When a Mg-on-Al substitution complexed with a Ge-on-Al substitution in α-aluminum oxide (R-3c, no. 167) (in its lowest form at each charge) is calculated with DFT-r2SCAN (remark: the pair may not be bound; its two charges lie on unlike sites or axes; not checked against measurements), the (0/2-) defect level above the top of the valence band is 5.29 eV, the pressure dependence of the (0/-2) level above EV, d(ET − EV)/dP is 37 meV/GPa and the pressure coefficient of the depth of the (0/-2) charge transition level below the conduction band edge is 12 meV/GPa. When a Cu-on-B substitution in c-boron nitride (net spin 2 μB at charge 0 and 1 μB at charge -1, in a metastable form at charge 0) is calculated with DFT-r2SCAN (remark: this method missed its lab check), the (0/-) defect level above the top of the valence band is 1.61 eV and the (0/-) defect level below the bottom of the conduction band is 3.38 eV.